Calculated properties

ωB97X-D3(BJ) predicts that gaseous Cu(HCOO)(acac) (acac: acetylacetonate) has a magnitude of the dipole moment of 3.38 D.
ωB97M-V without VV10//ωB97X-D3(BJ) predicts that gaseous InCl2 (name: indium dichloride) has a permanent electric dipole moment of 2.61 D.
PBE0-D3(BJ) gives gaseous TiMeCl3 a total dipole moment of 1.54 D, an energy of the highest-lying occupied molecular orbital of -8.95 eV, a calculated HOMO–LUMO gap of 5.88 eV, a ZPE of 102.2 kJ/mol, a standard absolute molar entropy, 298 K of 374 J/(mol K) and a harmonic vibrational frequency of the most intense IR band of 564 cm⁻¹.
ωB97M-V without VV10//ωB97X-D3(BJ) gives gaseous GaMe2Cl (name: chlorodimethylgallium) a permanent electric dipole moment of 2.90 D.
PBE0-D3(BJ) predicts that gaseous VI2 has a total dipole moment of 0.00 D, an energy of the highest-lying occupied molecular orbital of -7.57 eV, a calculated HOMO–LUMO gap of 4.16 eV, a ZPE of 3.3 kJ/mol, a standard absolute molar entropy, 298 K of 327 J/(mol K) and a harmonic vibrational frequency of the most intense IR band of 341 cm⁻¹.
ωB97X-D3(BJ) predicts that gaseous Ir(NH2NH)(CO)3 has a magnitude of the dipole moment of 2.34 D.
PBE0-D3(BJ) gives gaseous CF4 a dipole moment (magnitude) of 0.00 D, a highest occupied molecular orbital (HOMO) level of -12.65 eV, a calculated HOMO-LUMO gap of 12.66 eV, a zero-point energy of 45.1 kJ/mol and a S⦵ at 298 K of 261 J/(mol K).
scalar-relativistic r2SCAN gives the hydrogen–cesium neutral-atom pair in isolation (for the lowest state found, signed by the polarity of the cesium end) a μ at 0.6 Å separation of 3.87 D, a μ at 0.7 Å separation of 3.97 D, a μ at 0.8 Å separation of 2.39 D, a μ at 0.9 Å separation of 0.54 D, a μ at 1 Å separation of 0.98 D and a μ at 1.1 Å separation of 1.26 D.